First-principles data

We ran harmonic transition-state theory on r2SCAN+rVV10//rev-vdW-DF2 on the reaction Ti(N(CH3)2)2Cl2* → Ti(CH3NCH2)(N(CH3)2)Cl2* + H* on Si-terminated C54-TiSi2(111) (remark: the same calculation in rev-vdW-DF2 missed its lab check on barriers; the barrier may be too low, as DFT didn't follow the whole path) and found that its log10 of the forward rate constant in s⁻¹ (200 °C) is 0.6, its log10 of the forward rate constant in s⁻¹ (300 °C) is 2.8, its log10 of the forward rate constant in s⁻¹ (400 °C) is 4.3, its log10 of the backward rate constant in s⁻¹ (300 °C, per site at unit coverages) is 6.8 and its log10 of the reaction probability per collision from the gas (300 °C) is -3.1.
When the elementary step Rh(acac)2* + H* → Rh(acac)* + acacH* over Rh(211) (Hacac: acetylacetone (enol), acac: acetylacetonate) is calculated with harmonic transition-state theory on rev-vdW-DF2 (remark: this method missed its lab check on barriers; only an estimate, as no saddle converged), the log10 of the forward rate constant in s⁻¹ (200 °C, per site at unit coverages) is -4.1, the log10 of the forward rate constant in s⁻¹ (300 °C, per site at unit coverages) is -1.2, the log10 of the forward rate constant in s⁻¹ (400 °C, per site at unit coverages) is 0.9 and the log10 of the backward rate constant in s⁻¹ (300 °C, per site at unit coverages) is -0.7.